Within HISS, monoclinic Mo₂P₃ (C2/m, #12) is found to have a density of states within about 0.4 eV of the Fermi level of 0.213 states/eV per atom.
Within HSE12s, the tetragonal PdBaGeSi₂ (100) surface (I4mm, #107) (8.8 Å thick) (remark: doubtful: it includes the strain energy of another functional's geometry) is found to have a surface energy of 0.8 J/m2.